Calculated properties

HfO2 (hafnium oxide) [P-3m1], +1.8% [11-20]/[0001] shear strain; PET-OMat-S+D3(BJ) (machine-learned potential); energy relative to the unstrained structure 0.123 meV atom⁻¹; τ 0.137 GPa
ordered ZnS0.2Te0.8 [R3m]; SevenNet-l3i5 (machine-learned potential); formation enthalpy -0.51 eV per atom
colquiriite LiCAF, (0001)-plane biaxial strain: +1.5%, cell clamped out of plane; GGA-PBEsol; mean distance to the closest neighbouring atom 1.900 Å; minimum first-shell coordination distance d_min of Li 2.038 Å; longest Li bond length in the first coordination shell 2.038 Å
CoAuSn8 [C222], in the PdAuSn8 lattice; GGA-PBEsol; D(E) averaged from about 0.2 eV below to about 0.2 eV above EF 0.402 states/eV per atom